First-principles data

PBEsol gives triclinic Ga6P3As2Sb [P1] (remark: doubtful: it relaxed to a cell whose proportions differ from the given one's by over 8%) an electron effective mass of 0.06 electron masses.

PBE+D3(BJ) gives MoSeTe [P-6m2] (+0.5% biaxial strain in the (0001) plane) (remark: doubtful) a hole mass (harmonic mean over directions) of 1.034 m_e.